Relaxed structures from a DFT study of these cases:
- an N vacancy with added O near the interface of Si3N4 on the polar faces of GaN
- an N vacancy near the interface of Si3N4 on the polar faces of GaN

They can include metastable forms and reference structures, such as a clean host or a free molecule. Learned potentials proposed many of the starting structures, and made any amorphous part.

A periodic cell (Ga75H21N145OSi50, net moment 1 μB), relaxed in r2SCAN:
292
Lattice="11.4786 0 0 -0.4415 11.4701 0 -0.2932 -0.2245 23.9293" pbc="T T T"
H 7.223 10.325 0.022
N 10.14 1.237 0.431
N 0.032 6.619 0.539
N 0.738 3.519 0.732
N 9.163 4.432 0.698
N 1.699 0.448 0.784
N 6.993 1.983 0.805
N 6.133 5.011 0.766
N 3.054 5.78 0.84
N 2.168 8.86 0.821
N 10.541 9.644 0.771
N 4.312 11.084 0.789
N 3.896 2.716 0.851
N 8.303 7.377 0.925
N 5.26 8.083 0.899
N 7.411 10.416 1.01
Ga 8.739 2.512 1.245
Ga 0.394 1.668 1.327
Ga 10.138 7.846 1.339
Ga 9.226 10.977 1.307
Ga 3.381 0.903 1.443
Ga 5.726 3.205 1.442
Ga 2.565 4.074 1.382
Ga 10.957 4.86 1.39
Ga 4.742 6.269 1.416
Ga 1.781 7.03 1.351
Ga 0.847 10.198 1.358
Ga 6.532 0.291 1.456
Ga 7.842 5.591 1.476
Ga 3.914 9.338 1.498
Ga 6.993 8.629 1.559
N 0.356 1.738 3.31
N 8.797 2.511 3.267
N 10.974 4.827 3.313
N 1.692 7.094 3.337
N 10.108 7.852 3.302
N 0.817 10.134 3.337
N 9.218 10.942 3.288
N 6.532 0.207 3.405
N 3.472 0.951 3.391
N 5.662 3.275 3.386
N 2.562 3.999 3.35
N 7.874 5.562 3.39
N 4.809 6.321 3.383
N 3.907 9.369 3.414
N 6.999 8.62 3.463
Ga 1.681 0.455 3.979
Ga 10.093 1.241 3.98
Ga 7.017 2.004 3.967
Ga 3.894 2.744 4.007
Ga 0.806 3.506 3.975
Ga 9.215 4.274 3.973
Ga 6.102 5.045 4.03
Ga 3.016 5.8 3.961
Ga -0.052 6.6 3.999
Ga 8.353 7.348 4.017
Ga 2.117 8.866 4.011
Ga 10.534 9.654 3.962
Ga 7.455 10.434 4.005
Ga 5.225 8.088 4.057
Ga 4.342 11.164 4.053
N 10.093 1.228 5.946
N 7.007 1.993 5.934
N 0.809 3.512 5.934
N 9.216 4.28 5.926
N 3.018 5.804 5.931
N -0.068 6.584 5.948
N 10.529 9.652 5.924
N 1.686 0.461 5.95
N 3.898 2.749 5.962
N 6.114 5.041 5.967
N 8.343 7.352 5.957
N 5.224 8.1 5.99
N 2.126 8.879 5.96
N 7.453 10.419 5.956
N 4.341 11.165 5.995
Ga 6.558 0.213 6.598
Ga 3.444 0.972 6.614
Ga 0.379 1.736 6.615
Ga 8.765 2.498 6.582
Ga 5.669 3.249 6.587
Ga 2.574 4.026 6.592
Ga 10.981 4.791 6.581
Ga 7.886 5.559 6.562
Ga 4.777 6.304 6.596
Ga 1.71 7.087 6.582
Ga 10.105 7.882 6.593
Ga 7.002 8.63 6.576
Ga 3.89 9.376 6.607
Ga 0.807 10.155 6.613
Ga 9.216 10.915 6.604
N 8.758 2.501 8.535
N 5.664 3.241 8.539
N 10.992 4.793 8.534
N 7.879 5.569 8.498
N 4.784 6.292 8.543
N 1.717 7.091 8.526
N 10.109 7.908 8.544
N 6.995 8.631 8.519
N 3.89 9.361 8.546
N 6.546 0.199 8.559
N 3.444 0.972 8.57
N 0.387 1.732 8.589
N 2.575 4.022 8.551
N 0.815 10.152 8.584
N 9.213 10.913 8.565
Ga 9.205 4.305 9.126
Ga -0.054 6.604 9.133
Ga 8.334 7.358 9.118
Ga 5.231 8.086 9.138
Ga 10.085 1.231 9.192
Ga 6.991 1.984 9.187
Ga 3.895 2.754 9.214
Ga 0.832 3.517 9.238
Ga 6.126 5.021 9.154
Ga 3.01 5.803 9.196
Ga 2.132 8.862 9.217
Ga 7.442 10.402 9.187
Ga 4.316 11.146 9.174
Ga 1.705 0.446 9.277
Ga 10.545 9.684 9.279
N 9.198 4.343 11.05
N 8.344 7.38 11.033
N 10.062 1.246 11.133
N 6.14 4.988 11.107
N 3.003 5.803 11.143
N -0.06 6.638 11.053
N 5.243 8.049 11.075
N 4.275 11.097 11.11
N 6.992 1.965 11.156
N 3.894 2.76 11.169
N 0.827 3.529 11.236
N 2.143 8.836 11.175
N 7.426 10.398 11.156
N 1.715 0.43 11.258
N 10.552 9.746 11.313
Ga 6.472 0.16 11.717
Ga 8.773 2.568 11.698
Ga 10.961 4.871 11.651
Ga 7.871 5.626 11.714
Ga 4.795 6.253 11.706
Ga 10.091 7.9 11.729
Ga 6.996 8.59 11.701
Ga 3.93 9.285 11.748
Ga 0.35 1.713 11.85
Ga 5.665 3.22 11.776
Ga 1.674 7.054 11.813
Ga 3.486 0.966 11.863
Ga 2.602 4.054 11.925
Ga 9.125 11.003 11.866
Ga 0.927 10.107 12.007
H 3.741 1.117 13.443
H 0.213 1.515 13.387
N 6.097 -0.002 13.551
N 8.947 2.951 13.552
N 10.795 5.202 13.583
N 8.082 5.776 13.631
N 5.009 6.1 13.604
N 9.997 7.822 13.626
N 6.982 8.281 13.591
N 1.403 7.129 13.735
N 4.057 8.681 13.741
N 2.951 4.267 13.801
N 9.023 -0.007 13.933
N 5.575 3.132 13.869
H -0.013 4.537 14.003
N 1.563 9.817 13.959
H 6.548 3.38 14.09
Si 9.152 4.574 14.082
Si 8.401 7.42 14.147
H 4.264 9.619 14.123
Si 5.494 7.609 14.195
Si -0.217 6.839 14.262
H 0.444 2.655 14.45
Si 4.554 4.646 14.36
Si 2.382 8.338 14.481
H 9.32 10.964 14.482
Si 5.596 1.327 14.585
Si 6.956 11.173 14.619
Si 8.834 1.713 14.713
N 0.548 3.396 15.148
N 7.255 1.372 15.281
Si 2.172 3.896 15.268
Si 0.893 10.597 15.255
N 1.517 0.803 15.517
N 9.209 4.331 15.749
N 10.668 10.641 15.683
N 4.652 0.454 15.914
N 10.094 1.834 15.912
N 3.359 2.728 15.86
N 5.692 7.645 15.906
N 8.47 7.859 15.854
N 6.588 10.173 15.929
N -0.383 6.791 16.012
N 4.702 4.823 16.094
Si 10.615 3.457 16.175
N 2.8 8.042 16.169
Si -0.107 0.801 16.287
Si 3.013 1.167 16.3
H 9.051 5.121 16.36
N 1.952 5.251 16.392
Si 7.038 8.587 16.44
Si 9.81 7.588 16.894
Si 4.369 7.921 16.898
N 1.291 10.024 16.898
Si 5.271 10.861 16.928
Si 4.529 3.334 16.989
H 6.425 2.067 17.082
Si 3.438 5.382 17.209
Si 0.505 5.754 17.151
Si -0.36 10.196 17.303
N 4.249 9.568 17.533
N 11.084 4.202 17.615
Si 2.512 9.168 17.613
N 5.688 2.359 17.728
H 6.825 6.043 17.829
N 10.306 8.915 17.943
N -0.135 0.314 18.012
N 2.578 1.332 17.954
N 9.411 6.434 18.083
N 4.052 6.692 18.099
N 6.844 0.12 18.184
N 3.479 3.987 18.209
N 7.091 8.768 18.15
H 1.98 0.614 18.335
N 0.62 6.754 18.585
H 8.729 2.135 18.747
Si 7.941 5.993 18.788
Si 7.374 10.363 18.884
Si 2.687 2.704 18.971
N 9.666 2.204 19.133
Si 10.071 3.884 19.054
Si 5.888 1.277 19.166
N 8.37 4.431 19.339
Si 10.382 0.681 19.436
Si 10.581 6.51 19.367
N 2.107 8.865 19.355
N 8.985 10.672 19.505
Si 10.116 9.295 19.648
Si 6.509 8.12 19.71
Si 4.278 6.272 19.819
Si 1.611 7.275 19.949
N 4.97 -0.104 19.958
N 3.894 2.258 20.091
N 1.354 3.022 20.053
N 5.431 4.905 20.145
N 10.948 4.976 20.067
N 7.51 6.861 20.239
N 2.569 5.864 20.287
N 9.915 7.766 20.317
N 4.9 7.913 20.263
N 6.648 9.742 20.318
N 6.44 2.481 20.375
Si 7.126 4.059 20.436
N 2.141 0.351 20.646
Si 1.141 4.658 20.622
N -0.025 9.898 20.604
Si 1.717 10.085 20.619
Si 4.931 3.368 20.741
Si 3.803 0.721 20.834
Si 4.784 9.708 20.806
H -0.395 10.703 21.128
N 10.982 0.92 21.175
Si 1.128 1.657 21.206
Si 8.707 7.368 21.466
H 0.162 8.206 21.546
N 0.709 7.345 21.575
N 3.146 9.866 21.7
Si 7.265 10.066 21.919
N 8.33 0.264 22.137
N 7.317 4.387 22.168
N 0.746 4.772 22.321
N 8.228 8.737 22.324
H 7.513 0.813 22.427
N 4.581 3.653 22.403
N 9.542 6.027 22.364
N 5.546 10.07 22.418
N 4.251 0.92 22.482
Si 9.746 1.261 22.485
O 2.064 2.324 22.511
N 9.905 3.049 22.481
H 5.42 6.17 22.577
Si -0.166 6.208 22.651
Si 0.172 3.293 22.934
Si 8.892 4.433 22.85
Si 5.779 4.786 22.944
Si 4.095 10.786 22.973
Si 3.654 2.381 23.076
H 1.946 8.633 23.729
H 10.166 9.4 23.679
H 7.954 7.307 23.843
H 5.005 7.918 23.809

A periodic cell (Ga75H21N145OSi50, charge +1), relaxed in r2SCAN:
292
Lattice="11.4786 0 0 -0.4415 11.4701 0 -0.2932 -0.2245 23.9293" pbc="T T T"
H 7.201 10.412 0.009
N 10.093 1.244 0.386
N 0.052 6.625 0.548
N 6.665 2.065 0.625
N 9.178 4.436 0.669
N 1.691 0.46 0.827
N 0.757 3.552 0.786
N 6.204 5.068 0.811
N 3.095 5.789 0.834
N 2.16 8.852 0.837
N 10.546 9.672 0.771
N 4.277 11.052 0.797
N 4.041 2.705 0.913
N 8.331 7.431 0.922
N 5.272 8.113 0.9
N 7.385 10.488 0.999
Ga 8.672 2.536 1.129
Ga 0.382 1.685 1.328
Ga 2.646 4.05 1.313
Ga 10.169 7.872 1.346
Ga 9.221 10.99 1.306
Ga 3.371 0.933 1.447
Ga 10.976 4.877 1.415
Ga 4.769 6.31 1.419
Ga 1.801 7.016 1.368
Ga 0.853 10.205 1.381
Ga 6.447 0.29 1.462
Ga 7.906 5.649 1.492
Ga 3.896 9.322 1.53
Ga 7 8.671 1.55
Ga 5.711 3.401 1.709
N 8.726 2.508 3.16
N 0.334 1.752 3.306
N 2.582 3.999 3.32
N 10.965 4.833 3.325
N 1.698 7.089 3.345
N 10.119 7.866 3.304
N 9.21 10.95 3.279
N 6.516 0.243 3.387
N 3.463 0.963 3.406
N 7.891 5.589 3.4
N 4.822 6.336 3.389
N 3.903 9.376 3.434
N 0.816 10.136 3.351
N 5.683 3.314 3.55
N 7.001 8.642 3.454
Ga 1.668 0.463 3.983
Ga 10.069 1.256 3.951
Ga 7.021 1.999 4.034
Ga 0.82 3.517 3.962
Ga 9.204 4.271 3.957
Ga 3.025 5.794 3.964
Ga -0.05 6.608 4.012
Ga 8.367 7.378 4.027
Ga 2.111 8.865 4.03
Ga 10.533 9.667 3.973
Ga 7.448 10.451 4.005
Ga 3.866 2.746 4.051
Ga 6.128 5.117 4.103
Ga 5.229 8.104 4.071
Ga 4.322 11.175 4.069
N 10.079 1.242 5.919
N 0.814 3.519 5.923
N 9.209 4.273 5.909
N 3.022 5.806 5.933
N 10.524 9.663 5.927
N 7.444 10.43 5.949
N 1.68 0.467 5.952
N 7.01 1.991 5.966
N 3.893 2.754 5.989
N 6.121 5.063 6.013
N -0.071 6.59 5.953
N 8.345 7.363 5.96
N 5.225 8.108 5.998
N 2.123 8.882 5.971
N 4.339 11.173 6.002
Ga 6.552 0.21 6.624
Ga 3.436 0.975 6.632
Ga 0.372 1.744 6.608
Ga 8.768 2.502 6.604
Ga 5.666 3.26 6.608
Ga 2.569 4.034 6.609
Ga 10.98 4.79 6.576
Ga 7.901 5.569 6.58
Ga 4.771 6.319 6.622
Ga 1.71 7.087 6.591
Ga 10.107 7.892 6.604
Ga 7.002 8.638 6.587
Ga 3.887 9.381 6.619
Ga 0.803 10.162 6.623
Ga 9.21 10.928 6.601
N 8.758 2.502 8.544
N 10.991 4.792 8.528
N 7.886 5.571 8.508
N 1.716 7.09 8.531
N 10.109 7.911 8.549
N 6.994 8.634 8.524
N 6.542 0.197 8.572
N 3.441 0.972 8.58
N 0.383 1.733 8.582
N 5.663 3.242 8.551
N 2.572 4.024 8.561
N 4.781 6.296 8.559
N 3.888 9.363 8.553
N 0.813 10.155 8.589
N 9.21 10.917 8.56
Ga 9.209 4.305 9.135
Ga -0.056 6.602 9.136
Ga 8.336 7.362 9.128
Ga 10.086 1.23 9.199
Ga 6.989 1.983 9.198
Ga 3.893 2.756 9.226
Ga 0.828 3.516 9.242
Ga 6.128 5.024 9.162
Ga 3.007 5.804 9.21
Ga 5.23 8.09 9.151
Ga 2.129 8.862 9.223
Ga 7.443 10.402 9.197
Ga 4.311 11.145 9.188
Ga 1.701 0.449 9.284
Ga 10.543 9.687 9.285
N 8.342 7.378 11.039
N 10.063 1.24 11.136
N 9.198 4.338 11.054
N 6.14 4.983 11.11
N -0.062 6.632 11.054
N 5.242 8.045 11.083
N 4.273 11.092 11.12
N 6.99 1.958 11.161
N 3.894 2.756 11.177
N 0.826 3.524 11.239
N 3.001 5.798 11.152
N 2.142 8.831 11.178
N 7.427 10.393 11.16
N 1.715 0.429 11.265
N 10.552 9.743 11.316
Ga 6.473 0.152 11.723
Ga 8.772 2.561 11.698
Ga 10.96 4.865 11.654
Ga 7.87 5.621 11.715
Ga 4.794 6.246 11.71
Ga 10.091 7.897 11.732
Ga 6.995 8.586 11.709
Ga 5.667 3.216 11.782
Ga 1.672 7.05 11.816
Ga 3.927 9.28 11.757
Ga 3.487 0.964 11.87
Ga 0.349 1.709 11.856
Ga 2.601 4.048 11.933
Ga 9.124 10.998 11.873
Ga 0.927 10.103 12.008
H 0.211 1.508 13.393
H 3.766 1.117 13.453
N 6.096 -0.024 13.554
N 8.937 2.939 13.55
N 10.791 5.189 13.584
N 8.079 5.766 13.63
N 5.008 6.083 13.606
N 9.995 7.811 13.629
N 6.977 8.27 13.597
N 1.4 7.118 13.738
N 4.056 8.666 13.746
N 2.955 4.248 13.81
N 9.018 -0.021 13.933
N 5.578 3.118 13.873
H -0.014 4.526 14.001
N 1.576 9.81 13.957
H 6.551 3.364 14.096
Si 9.145 4.561 14.079
Si 8.397 7.407 14.145
H 4.264 9.603 14.127
Si 5.489 7.592 14.195
Si -0.219 6.825 14.259
H 0.447 2.649 14.44
Si 4.559 4.63 14.365
Si 2.382 8.324 14.483
H 9.321 10.953 14.477
Si 5.589 1.309 14.579
Si 6.954 11.153 14.624
Si 8.825 1.699 14.707
N 0.551 3.383 15.146
N 7.249 1.353 15.287
Si 2.176 3.878 15.274
Si 0.908 10.593 15.25
N 1.528 0.798 15.532
N 9.2 4.314 15.746
N 10.678 10.631 15.658
N 4.649 0.435 15.916
N 10.092 1.821 15.899
N 3.363 2.714 15.877
N 5.681 7.622 15.907
N 8.463 7.838 15.853
N 6.583 10.149 15.934
N -0.383 6.769 16.009
N 4.711 4.805 16.102
Si 10.612 3.444 16.16
N 2.796 8.025 16.175
Si -0.107 0.791 16.266
Si 3.023 1.155 16.317
H 9.047 5.107 16.355
N 1.957 5.227 16.404
Si 7.027 8.557 16.436
Si 9.808 7.566 16.881
Si 4.366 7.901 16.906
N 1.294 10.022 16.899
Si 5.257 10.835 16.918
Si 4.54 3.317 16.999
H 6.41 2.026 17.086
Si 0.505 5.733 17.146
Si 3.446 5.36 17.215
Si -0.363 10.181 17.279
N 4.243 9.55 17.547
N 11.073 4.19 17.604
Si 2.506 9.15 17.607
N 5.693 2.337 17.748
H 6.797 6.045 17.847
N 10.315 8.892 17.917
N -0.156 0.299 17.987
N 2.633 1.316 17.989
N 9.4 6.421 18.078
N 4.053 6.67 18.11
N 6.826 0.082 18.18
N 3.502 3.973 18.226
N 7.06 8.72 18.151
H 2.063 0.579 18.376
H 8.735 2.148 18.472
N 0.612 6.722 18.59
Si 7.928 5.994 18.785
Si 7.343 10.312 18.862
N 9.582 2.186 19.037
Si 2.7 2.705 18.993
Si 10.041 3.866 19.019
Si 5.917 1.241 19.165
Si 10.279 0.655 19.342
N 8.345 4.422 19.31
Si 10.57 6.484 19.36
N 2.106 8.839 19.352
N 8.946 10.622 19.441
Si 10.108 9.274 19.609
Si 6.482 8.088 19.719
Si 4.261 6.24 19.828
Si 1.608 7.248 19.943
N 4.948 -0.055 20
N 1.296 2.987 20
N 10.915 4.942 20.065
N 3.791 2.335 20.25
N 5.418 4.883 20.211
N 2.552 5.825 20.284
N 7.51 6.852 20.254
N 9.92 7.753 20.303
N 4.877 7.883 20.281
N 6.609 9.725 20.31
N 6.438 2.447 20.388
Si 7.129 4.039 20.423
Si 1.11 4.622 20.607
N -0.036 9.887 20.567
Si 1.707 10.056 20.605
N 2.141 0.323 20.652
Si 4.945 3.346 20.823
Si 4.763 9.698 20.797
Si 3.781 0.775 20.907
N 10.863 0.906 21.03
Si 0.991 1.549 21
H -0.427 10.677 21.09
Si 8.721 7.373 21.46
H 0.159 8.197 21.527
N 0.723 7.347 21.57
N 3.123 9.845 21.704
H 7.484 0.881 21.895
Si 7.24 10.045 21.909
N 8.287 0.27 22.075
N 7.425 4.372 22.145
N 0.761 4.767 22.32
N 8.241 8.749 22.315
Si 9.718 1.25 22.418
N 9.588 6.05 22.369
N 5.529 10.009 22.424
N 4.291 0.869 22.547
O 1.169 2.104 22.516
N 10.012 3.034 22.476
N 4.864 3.554 22.526
H 5.527 6.177 22.592
Si -0.127 6.221 22.656
Si 8.985 4.443 22.816
Si 0.221 3.319 23.008
Si 5.932 4.813 22.972
Si 4.069 10.696 22.981
Si 4.797 2.158 23.483
H 1.94 8.625 23.745
H 10.184 9.422 23.679
H 7.988 7.357 23.838
H 5.004 7.958 23.81

A periodic cell (Ga75H21N145OSi50, charge -1), relaxed in r2SCAN:
292
Lattice="11.4786 0 0 -0.4415 11.4701 0 -0.2932 -0.2245 23.9293" pbc="T T T"
H 7.233 10.416 0.048
N 0.032 6.58 0.523
N 10.098 1.291 0.624
N 9.165 4.456 0.72
N 0.796 3.464 0.77
N 6.131 5.063 0.804
N 2.163 8.852 0.838
N 10.535 9.662 0.804
N 4.321 11.092 0.81
N 1.719 0.451 0.879
N 6.981 2.011 0.881
N 3.962 2.721 0.949
N 3.061 5.765 0.872
N 8.306 7.404 0.934
N 5.256 8.103 0.928
N 7.409 10.444 1.041
Ga 8.718 2.558 1.285
Ga 10.977 4.813 1.341
Ga 1.772 7.013 1.34
Ga 10.147 7.837 1.328
Ga 0.393 1.652 1.405
Ga 2.602 4.059 1.447
Ga 0.851 10.196 1.387
Ga 9.216 11 1.374
Ga 6.528 0.316 1.489
Ga 3.408 0.913 1.485
Ga 5.753 3.252 1.502
Ga 7.857 5.619 1.488
Ga 4.739 6.291 1.452
Ga 3.908 9.352 1.514
Ga 6.996 8.652 1.562
N 8.791 2.525 3.324
N 10.985 4.814 3.298
N 1.693 7.091 3.341
N 10.115 7.85 3.304
N 9.218 10.94 3.343
N 6.532 0.213 3.443
N 3.482 0.956 3.439
N 0.361 1.735 3.377
N 5.671 3.296 3.446
N 2.572 4.002 3.404
N 7.879 5.576 3.41
N 4.808 6.333 3.416
N 3.904 9.376 3.433
N 0.818 10.128 3.368
N 7.001 8.63 3.474
Ga 1.689 0.451 4.003
Ga 10.087 1.251 4.011
Ga 7.021 2.014 3.997
Ga 3.907 2.748 4.042
Ga 0.807 3.51 3.998
Ga 9.225 4.286 3.981
Ga 3.017 5.807 3.981
Ga -0.051 6.586 3.987
Ga 8.359 7.358 4.02
Ga 2.116 8.859 4.022
Ga 10.536 9.646 3.98
Ga 7.452 10.438 4.03
Ga 6.111 5.064 4.057
Ga 5.229 8.099 4.069
Ga 4.345 11.165 4.08
N 9.219 4.287 5.942
N -0.068 6.58 5.947
N 10.531 9.648 5.944
N 1.69 0.457 5.977
N 10.092 1.228 5.978
N 7.005 1.993 5.966
N 3.901 2.749 5.995
N 0.811 3.513 5.959
N 6.117 5.048 5.993
N 3.02 5.805 5.95
N 8.345 7.357 5.965
N 5.227 8.102 6.004
N 2.128 8.874 5.974
N 7.452 10.419 5.98
N 4.341 11.163 6.021
Ga 6.558 0.213 6.615
Ga 3.445 0.971 6.632
Ga 0.381 1.734 6.627
Ga 8.765 2.503 6.593
Ga 5.671 3.253 6.603
Ga 2.575 4.027 6.607
Ga 10.983 4.792 6.59
Ga 7.89 5.565 6.57
Ga 4.778 6.308 6.608
Ga 1.707 7.082 6.587
Ga 10.108 7.878 6.598
Ga 7.004 8.629 6.586
Ga 3.891 9.373 6.617
Ga 0.809 10.151 6.625
Ga 9.217 10.912 6.615
N 8.755 2.5 8.547
N 10.993 4.79 8.543
N 7.878 5.57 8.506
N 1.714 7.083 8.53
N 10.11 7.903 8.55
N 6.994 8.626 8.528
N 6.542 0.193 8.573
N 3.443 0.968 8.587
N 0.388 1.728 8.601
N 5.661 3.241 8.554
N 2.575 4.019 8.565
N 4.783 6.29 8.554
N 3.891 9.355 8.555
N 0.816 10.147 8.596
N 9.212 10.906 8.575
Ga 9.204 4.306 9.123
Ga -0.055 6.599 9.137
Ga 8.335 7.356 9.123
Ga 5.232 8.081 9.145
Ga 10.083 1.226 9.19
Ga 6.985 1.979 9.189
Ga 3.894 2.751 9.225
Ga 0.832 3.514 9.243
Ga 6.126 5.02 9.161
Ga 3.011 5.799 9.203
Ga 2.134 8.852 9.214
Ga 7.439 10.396 9.19
Ga 4.312 11.139 9.182
Ga 1.705 0.442 9.285
Ga 10.544 9.678 9.284
N 9.194 4.345 11.041
N 8.342 7.377 11.036
N 10.055 1.239 11.127
N 6.14 4.982 11.112
N 3.005 5.795 11.148
N -0.063 6.629 11.054
N 5.244 8.039 11.078
N 4.266 11.086 11.116
N 6.979 1.955 11.153
N 3.891 2.753 11.178
N 0.825 3.523 11.24
N 2.149 8.815 11.162
N 7.418 10.39 11.153
N 1.712 0.424 11.267
N 10.551 9.739 11.313
Ga 10.955 4.861 11.649
Ga 6.465 0.15 11.718
Ga 8.761 2.566 11.669
Ga 7.869 5.623 11.716
Ga 4.796 6.246 11.714
Ga 10.09 7.894 11.729
Ga 6.994 8.584 11.704
Ga 0.341 1.706 11.843
Ga 5.662 3.215 11.784
Ga 1.671 7.041 11.81
Ga 3.929 9.272 11.753
Ga 3.484 0.959 11.871
Ga 2.601 4.047 11.93
Ga 9.115 10.996 11.862
Ga 0.937 10.089 11.987
H 3.755 1.124 13.447
H 0.176 1.527 13.378
N 6.074 -0.02 13.545
N 8.895 2.957 13.51
N 10.783 5.181 13.578
N 8.077 5.778 13.632
N 5.021 6.087 13.61
N 10 7.805 13.621
N 6.986 8.279 13.592
N 1.4 7.097 13.731
N 4.081 8.646 13.735
N 2.949 4.269 13.8
N 8.99 -0.023 13.89
N 5.57 3.128 13.87
N 1.652 9.777 13.883
H -0.025 4.52 13.999
H 6.543 3.372 14.09
Si 9.133 4.561 14.07
Si 8.403 7.419 14.147
H 4.266 9.587 14.118
Si 5.508 7.594 14.204
Si -0.222 6.816 14.257
H 0.451 2.677 14.406
Si 4.552 4.639 14.368
H 9.309 10.953 14.418
Si 2.409 8.291 14.462
Si 5.582 1.317 14.579
Si 6.937 11.161 14.61
Si 8.803 1.706 14.653
N 0.554 3.381 15.141
Si 0.971 10.559 15.16
N 7.244 1.364 15.257
Si 2.173 3.895 15.269
N 1.579 0.77 15.396
N 10.726 10.58 15.463
N 9.186 4.287 15.732
N 10.111 1.808 15.769
N 3.359 2.727 15.849
N 8.463 7.866 15.847
N 4.652 0.45 15.908
N 5.697 7.646 15.916
N 6.578 10.18 15.934
Si -0.082 0.76 16.049
N -0.403 6.758 15.997
Si 10.601 3.417 16.148
N 4.688 4.826 16.1
N 2.809 8.009 16.151
Si 3.019 1.16 16.267
H 9.031 5.072 16.352
N 1.936 5.241 16.389
Si 7.036 8.598 16.448
N 1.287 9.987 16.815
Si 9.799 7.565 16.88
Si 4.367 7.916 16.904
Si 5.259 10.866 16.945
Si 4.513 3.334 16.996
H 6.427 2.086 17.125
Si 0.478 5.718 17.143
Si -0.388 10.165 17.123
Si 3.418 5.382 17.219
N 4.22 9.567 17.528
N 11.05 4.177 17.587
Si 2.482 9.142 17.598
N -0.165 0.294 17.71
N 5.668 2.37 17.747
H 6.8 6.053 17.809
N 2.577 1.321 17.919
N 10.313 8.92 17.879
N 9.383 6.421 18.066
N 4.033 6.696 18.106
N 6.803 0.13 18.203
N 3.448 3.977 18.197
N 7.088 8.802 18.151
H 2.071 0.551 18.327
N 0.589 6.731 18.562
Si 7.905 5.996 18.779
Si 7.392 10.404 18.88
N 9.636 2.197 19.018
Si 2.666 2.69 18.964
Si 10.005 3.879 19.014
Si 10.504 0.713 19.152
Si 5.856 1.304 19.199
H 8.648 2.114 19.23
N 2.043 8.84 19.348
N 8.324 4.443 19.354
Si 10.551 6.504 19.354
N 9.039 10.73 19.399
Si 10.112 9.319 19.593
Si 6.508 8.16 19.714
Si 4.255 6.283 19.833
Si 1.571 7.223 19.946
N 4.938 -0.056 20.006
N 1.279 2.952 19.98
N 10.899 4.959 20.03
N 3.856 2.289 20.117
N 5.38 4.924 20.147
N 7.494 6.884 20.213
N 2.544 5.83 20.273
N 9.889 7.788 20.277
N 4.894 7.956 20.255
N 6.692 9.781 20.333
N 6.427 2.515 20.408
Si 7.096 4.119 20.497
N 2.095 0.318 20.568
Si 1.054 4.564 20.602
N -0.059 9.9 20.638
Si 1.707 10.067 20.618
Si 0.678 1.367 20.669
Si 4.91 3.388 20.776
Si 4.785 9.751 20.82
Si 3.719 0.76 20.87
H -0.478 10.521 21.328
Si 8.698 7.342 21.459
N 0.663 7.244 21.559
H 0.094 8.09 21.55
N 3.135 9.88 21.709
H 7.79 0.831 21.894
Si 7.306 10.049 21.958
N 8.527 0.165 22.169
N -0.043 1.586 22.239
N 7.198 4.661 22.17
N 9.219 2.916 22.344
N 0.62 4.603 22.287
N 9.511 6.001 22.344
N 4.649 3.658 22.45
N 8.211 8.682 22.352
N 5.553 10.105 22.424
N 4.166 0.934 22.521
Si -0.22 6.082 22.633
Si 9.716 1.399 22.741
O 2.22 2.644 22.653
H 5.149 6.233 22.672
Si 8.767 4.404 22.837
Si 0.687 3.026 22.977
Si 5.704 4.896 22.978
Si 4.091 10.811 22.987
Si 3.724 2.435 23.167
H 1.942 8.642 23.746
H 10.152 9.429 23.713
H 7.958 7.338 23.848
H 4.994 7.921 23.837
